According to HSE, the monoclinic Ti$_3$In$_2$Se$_6$(010) surface (C2/m) (film thickness 16.0 Å) has a WF of 4.3 eV.

According to AM05, the (010) surface of Cs2In2As2O (C2/m) (4.3 Å film) has an ionization potential of 2.1 eV.

According to r2SCAN+SOC, monoclinic In$_8$N$_5$P$_3$ (Pm) has a DOS within ~0.4 eV of E$_F$ of 0.064 states/eV per atom.

According to HISS, a (101) surface slab of Ti$_2$Pd (thickness ~12 Å, Bi replacing the outermost Ti atoms) has a WF of 4.6 eV.

According to r2SCAN+rVV10, a freestanding sheet of triclinic PdSeICl (P$\bar{1}$) (1-layer-thick film) has a CBM depth below vacuum of 4.8 eV.

According to HSE, the (11$\bar{2}$0) facet of trigonal lanthanum lutetium oxide (LaLuO$_3$) (P3m1) (film thickness 3.7 Å) has a CBM depth below vacuum of 1.4 eV.

According to GGA-PBEsol, orthorhombic EuS$_2$ (Immm) has a DOS within ~0.4 eV of E$_F$ of 1.479 states/eV per atom, a spin polarisation of the electronic states near the Fermi level of 95.56 % and a maximum spin magnetic moment on a single atom of 6.230 μ_B.

According to BEEF-vdW, the (010) surface of CaLa2HfO6 (P21/c) (11.9 Å film) has an ionization potential of 5.6 eV.

According to GGA-PBEsol, a (001) film of LaAu (about 9 Å thick, with Si for the outermost Au) has an average nearest-neighbor distance ⟨d$_{NN}$⟩ of 2.974 Å, a thickness t measured between outermost atomic centres of 7.605 Å and a substituent–host nearest-neighbor distance in the film of 2.848 Å.

According to r²SCAN, ordered W0.5Mo0.5PSb (Cm, #8) has a lattice constant a of 12.04 Å, a unit-cell edge length b of 3.285 Å, a unit-cell edge length c of 5.445 Å and a β angle of the conventional unit cell of 90.14 degrees.

At the GGA-PBEsol level, the tetragonal Y$_2$Au$_2$Bi(101) surface (P4/mbm) (film thickness 10.3 Å) shows a DOS within ~0.2 eV of E$_F$ of 0.604 states/eV per atom.

At the PET-OMat-S (machine-learned potential) level, Te$_{\mathrm{Pt}}$ in pyrite platinum pernitride (1/8 substitution) shows a substitutional energy of 3.2 eV.